Calculated properties

formula & symmetry & case & functional & remark & result \\
\hline
hexagonal diamond Si & P63/mmc & W substituting for Si, 1 in 36 & LDA & - & total magnetic moment per cell 2 Bohr magnetons; maximum local spin moment 1.269 Bohr magnetons \\
stannite Cu2ZnGeTe4 & - & point defect As_Cu, on 1 of 8 sublattice sites & HSE06 & doubtful & ΔE_sub 2.99 eV \\
Pt3TiNi2Al9 & R3 & - & LDA & - & computed VBM–CBM gap 0.00 eV \\
Co4BC & Fdd2 & - & r2SCAN+rVV10 & doubtful: the cell and its end members may not have kept one structure & excess enthalpy over a mechanical mixture of Pnnm Co2C and Pnnm Co2B 54.00 meV atom⁻¹ \\
PdAg3 & P63/mmc & (10-10)-oriented surface, 9.8-Å-thick slab & PBEsol & - & E_vac − EF 4.69 eV \\
L10 CoPt & P4/mmm & point defect Be_Pt, on 1 of 16 sublattice sites & MACE-MPA-0 (machine-learned potential) & - & ΔE_sub 0.02 eV \\
Li4SeO5 & C2/c & S substituting for Se, 1 in 4 & SCAN & doubtful: it includes the strain energy of another functional's geometry & ΔE_sub -1.64 eV \\
Hf3RhCo2Al3 & P31m & point defect Al_Co^×, 27 atoms/cell & HISS & - & average DOS within approximately ±0.4 eV of the Fermi level 0.344 states/eV per atom \\
Hf5BN4 & I4/m & point defect Se_N, on 1 of 12 sublattice sites & OFR2 & - & average DOS within approximately ±0.4 eV of the Fermi level 0.267 states/eV per atom \\
uranyl metaborate & C2/c & ultrathin sheet, 2 ML & r2SCAN+D3(BJ) & - & IP 8.28 eV \\
RbNa2SbO4 & I-42m & (100) surface, 8.9 Å film & HSE06 & - & ⟨dNN⟩ 2.095 Å; distance between the top and bottom atomic planes of the slab 7.895 Å; shortest nearest-neighbor distance 1.860 Å \\
HfSnS4 & C2/c & ultrathin sheet, 2 ML & HSE06+D3 & - & computed Eg (direct) 2.116 eV; harmonic mean of the directional hole effective masses 0.655 m_0 \\